Simulation summary

According to r2SCAN on r2SCAN+rVV10 geometries, a surface Ti atom (bonded to 8 Si, and to I and Hf of the adsorbate; level with the adsorbate-free surface's top heavy atom; one of 2 alike) beside intact adsorbed HfI4 on clean C54-TiSi2(001) (coverage 0.64 × 10¹⁴ cm⁻²) (remark: the thin slab distorts; the surface is metastable, as it has a lower form) has a Bader charge of Ti (ground state) of 1.28 e and a Bader charge of Ti (with the core hole, counting its charge) of 0.86 e. At the r2SCAN level, Al_Ti in anatase (O2Ti) (charge -1, atom: Ti with 6 O at 1.87 to 2.00 Å, 3.7 Å from the defect) shows a Bader charge of Ti (ground state) of 2.32 e and a change in the Bader charge of Ti (from the perfect crystal) of -0.01 e.